DFT results

We ran vdW-DF3-opt1 on NbTaV2C4 in Pmm2 and found that its mean atomic volume is 10.0 Å³ per atom. We ran DFT-LDA on ZnGaScO4 in R3m (+1.5% biaxial strain in the (0001) plane) and found that its mean atomic volume is 11.2 Å³ per atom.